At the transition-state theory on RPBE//r2SCAN+rVV10 level, the etch step (*Si)SiH2(OH) + HCl(g) → *SiH + SiH2Cl(OH)(g) (HCl breaking the last Si-Si back bond) on Si(111) with a monolayer of H (one on each outermost Si atom) (1.15 nm² surface cell) (remark: r2SCAN+rVV10 missed its lab check on barriers) shows a log base 10 of the number of barrier crossings per second per open site from the gas at 25 °C and 1 Torr of -24.2, a log base 10 of the number of barrier crossings per second per open site from the gas at 250 °C and 1 Torr of -12.9 and a log base 10 of the number of barrier crossings per second per open site from the gas at 600 °C and 1 Torr of -6.8.
According to transition-state theory on r2SCAN+rVV10, the reaction O-SiH2(NEt2)* + N2O → O-SiH(NEt2)(OH)* + N2 (oxidant's insertion; following O-H* + SiH2(NEt2)2 → O-SiH2(NEt2)* + HNEt2; the grafted Si is bonded to one O of the surface) on α-cristobalite SiO$_{2}$(101) with 4.9 Q3 silanols (single Si-OH) per nm² (1.63 nm² surface cell) (remark: not checked against measurements) has a decadic logarithm of the rate per available site in 1/s, from the gas phase over the barrier, at 1 Torr and 100 °C of -20.7, a decadic logarithm of the rate per available site in 1/s, from the gas phase over the barrier, at 1 Torr and 200 °C of -15.7, a decadic logarithm of the rate per available site in 1/s, from the gas phase over the barrier, at 1 Torr and 300 °C of -12.4, a decadic logarithm of the rate per available site in 1/s, from the gas phase over the barrier, at 1 Torr and 400 °C of -10.1, a log10 of the rate constant in s⁻¹ from the adsorbed state at 100 °C of -14.2 and a log10 of the rate constant in s⁻¹ from the adsorbed state at 200 °C of -8.6.